We ran LDA on orthorhombic Cs₂SnBr₂Cl₂I₂ (Fmmm, No. 69) and found that its ΔH_mix relative to Cs₂SnBr₄I₂ (I4/mmm) and Cs₂SnCl₄I₂ (I4/mmm) is 4.828 meV/atom.